Calculated properties

With HSE06 on r2SCAN geometries, we obtain for an O atom (bonded to 3 In and 1 Zn at 2.13 to 2.22 Å) in amorphous In-Ga-Zn oxide (In:Ga:Zn = 2:3:1) (defect-free, quenched sample 1) (remark: such values missed their lab check; a learned potential made the glass) a quadrupole coupling C_Q of ¹⁷O of 2.74 MHz.
With transition-state theory on HSE06-D3(BJ)//r2SCAN+rVV10, we obtain for the reaction O-H* + O-AlCl2* → (O)2AlCl* + HCl (later ligand exchange; following O-H* + AlCl3 → O-AlCl2* + HCl; the grafted Al is bonded to one O and one OH of the surface) on low-cristobalite SiO2(101) with 4.9 single silanol groups per square nanometre (lateral cell area of 1.63 nm²) (remark: r2SCAN+rVV10 missed its lab check on barriers; a lower path may exist; the products lie above the transition state) a log10 of the rate constant of crossing the barrier in s⁻¹ (100 °C) of -2.8, a log10 of the rate constant of crossing the barrier in s⁻¹ (200 °C) of 0.6, a log10 of the rate constant of crossing the barrier in s⁻¹ (300 °C) of 2.8 and a log10 of the rate constant of crossing the barrier in s⁻¹ (400 °C) of 4.4.
Calculations on the removal of one surface atom as NiCl2(g) on Cl-adsorbed NiAl(110) (θ = 17.3 Cl/nm², initially adsorbate-free surface) (A = 0.92 nm² per surface cell) with RPBE//r2SCAN+rVV10 (remark: not checked against measurements; a rebuilt layer, which a real surface needn't reach; an upper bound) yield a removal energy (at the easiest site found, with any ligands taken from the surface) of 1.19 eV.
Calculations on the elementary step SiCl2F2* + * → SiCl2F* + F* on TaSi2(10-12) with Si termination with rev-vdW-DF2 (remark: this method missed its lab check; the saddle is mainly another motion than the bond's breaking) yield an activation barrier from the adsorbed reactant of 0.69 eV and an energy of the transition state relative to the gas-phase reactant of 0.36 eV.
With rev-vdW-DF2//r2SCAN+rVV10, we obtain for the reaction Si-H* + Hf(NEtMe)4 → Si-NEtMe* + HfH(NEtMe)3 (Hf(NEtMe)4 = tetrakis(ethylmethylamido)hafnium) on H-terminated Si(100)-(2×1), one H per surface dimer atom (slab cell with a surface area of 1.18 nm²) (remark: r2SCAN+rVV10 missed its lab check on barriers; a higher saddle may lie on the way; an unconfirmed saddle; crowded by its periodic images) an activation barrier (from the adsorbed state) of 0.98 eV and a transition-state energy (relative to the separated reactants) of 0.23 eV.
With r2SCAN+rVV10, we obtain for antimony-doped tetragonal Hf0.5Zr0.5O2 (space group P42/nmc) with Sb on 18.8% of its cation sites and compensating vacancies on 4.69% of its O sites (cell and ions relaxed to zero stress, single Hf13Zr13Sb6O61 SQS cell) (remark: the tetragonal cell is distorted, and is tetragonal only on average; the cell is held, and may deform if free) a mean Born effective charge of Sb of 4.41 e, a mean Born effective charge of Hf of 5.38 e, a mean Born effective charge of Zr of 5.45 e and a mean Born effective charge of O of -2.74 e.
Calculations on an In atom (bonded to 5 O; to 6 O without the defect; 3.89 Å from the defect) at an O vacancy (charge +2; the missing O was bonded to 2 In and 1 Ga; nearest metals In at 2.2 Å, Ga at 2.5 Å, In at 2.5 Å, Zn at 3.4 Å and In at 3.9 Å) in amorphous multicomponent oxide with In, Ga and Zn cations in a mole ratio of 1:1:2 with r²SCAN (remark: not checked against measurements; a learned potential made the glass; includes a lasting rearrangement of the glass; without the cell's charged background, about 0.2 eV higher per unit of positive charge; with the core hole its sign may differ) yield an initial-state In 1s binding-energy shift (relative to its element's mean in the defect-free film) of 0.61 eV and an initial-state In 1s binding-energy shift (relative to the same atom without the defect) of 0.30 eV.
With optB88-vdW//r2SCAN+rVV10, we obtain for the reaction Ru(EtCp)2 → C14H17Ru* + H* (by C-H scission, on the surface's metal atoms; Ru(EtCp)2 = bis(ethylcyclopentadienyl)ruthenium) at a full inhibitor layer of (dimethylamino)trimethylsilane (bound by SiMe3(NMe2) + H* → SiC3H9* + C2H7N; 2.5 per nm²), less one molecule per cell, on disordered RuO2 layer on Ru(0001), with 3.8 OH per nm² (a model of ruthenium's native oxide) (slab cell with a surface area of 1.57 nm²) (remark: not checked against measurements; from a constrained structure, not a true saddle; its electronic state is in doubt; one patch of a glass that a learned potential made) a transition-state energy (relative to the separated reactants) of -0.16 eV, an activation barrier (from the adsorbed state) of 0.93 eV and a shift of the transition-state energy by the inhibitor (inhibited less uninhibited surface, each at its best site) of -0.15 eV.
Calculations on cobalt diffusion by exchange with a vacancy in tetragonal Al3Ti (space group I4/mmm, tetragonal) (substitutional on the Al site, paired with V_Al) with r²SCAN yield a Bader charge of Co (at the transition state) of -0.82 e, a magnetic moment of Co (at the transition state) of 1.77 μB, a relaxation volume (at the transition state) of -6.1 Å³, a shortest Co-Al distance (at the transition state) of 2.54 Å and a shortest Co-Ti distance (at the transition state) of 2.59 Å.
Calculations on subsurface interstitial O under the Al-terminated θ-CuAl2(001) surface (the most weakly bound atom of an adsorbed layer of 9.6 O atoms/nm² (7 per cell), with the others left on the surface, most stable site 2.15 to 5 Å deep) with r2SCAN+rVV10 on rescaled rev-vdW-DF2 geometries (remark: the same calculation in rev-vdW-DF2 missed its lab check on pure metals; the layer reconstructs the surface, and other reconstructions may be lower; a whole plane shifted sideways, so it may depend on the slab's size) yield an energy relative to O on the surface of 0.39 eV.
With rev-vdW-DF2//r2SCAN+rVV10, we obtain for the reaction O(surface) + Cl2(g) → 2 Cl(surface) + 1/2 O2(g) on initially bare In2O3(111) slab in the bixbyite structure with 3.4 O/nm² removed and 2 Cl added in place of each (A = 1.78 nm² per surface cell) (remark: not checked against measurements; a rebuilt layer, which a real surface needn't reach) a mean reaction energy (from zero up to this coverage) of -1.35 eV.
With PBEsol (partly with r2SCAN force constants) + T-matrix and Boltzmann transport, we obtain for N on O's site in alpha-Al2O3 (space group R-3c) (charge -1, no free-carrier scattering, 1e20 defects/cm³, averaged over directions) (remark: the same calculation in r2SCAN missed its lab check on dopants that give free carriers; the defect's scattering is probably a little low) a reduction of the lattice thermal conductivity at 300 K of 3.5 % and an added thermal resistivity at 300 K of 0.98 m K/kW.
Calculations on CCHNHC(ads) → CCHNC(ads) + H(ads) on the Ni(111) surface with rev-vdW-DF2 yield a N-H distance in the transition state (breaking bond) of 1.48 Å, a magnitude of the transition state's imaginary frequency (rigid slab) of 1291 cm-1, a net Bader charge on the adsorbate in the transition state of -0.86 e and a zero-point correction to the forward barrier of -0.20 eV.
Calculations on an O atom (bonded to 2 Al at 1.86 to 1.91 Å and 2 Mo at 2.10 to 2.37 Å; 1.7 Å into the amorphous Al2O3 from the electrode's outer plane) in a stack of a-Al2O3 between two Mo(110) contacts (6.2 extra O/nm²) with LAK ΔSCF on r2SCAN geometries (remark: atoms' shifts narrowly missed their lab check; one small model of the interface; the stack has a lower, rebuilt form; the shift's zero is unsure by a few tenths of an eV) yield a core-level O 1s binding-energy shift (relative to the mean line 3 to 5.5 Å from the metal in the amorphous Al2O3) of -1.30 eV.
Calculations on the reaction [C4H7O]* + Mo(PhEt)2 → [C4H7O]Mo(PhEt)* + PhEt (Mo(PhEt)2 = bis(ethylbenzene)molybdenum) at a full inhibitor layer of butanal (bound by butanal → C4H7O* + ½ H2; 4.0 per nm²) on clean W(110) (slab cell with a surface area of 1.48 nm²) with optB88-vdW//r2SCAN+rVV10 (remark: not checked against measurements; the separated products may be too high) yield a reaction energy (from the separated reactants to the separated products) of 1.23 eV.
With HISS, we obtain for nitrogen incorporated in place of oxygen in an amorphous oxide of In, Ga and Zn in the atomic ratio 10:1:1 (3-fold O site, pre-defect bonds to In of 2.01/2.12/2.14 Å) (remark: a learned potential made the glass; not checked against measurements, and a related check on crystals missed; one site in one model) a reaction energy of filling the O vacancy (negative if favourable) (from ½N2, charge 0 when empty and -1 when filled, Fermi level at the conduction band minimum) of 1.19 eV and a reaction energy of filling the O vacancy (negative if favourable) (from ½N2, charge +2 when empty and -1 when filled, Fermi level at the conduction band minimum) of 0.16 eV.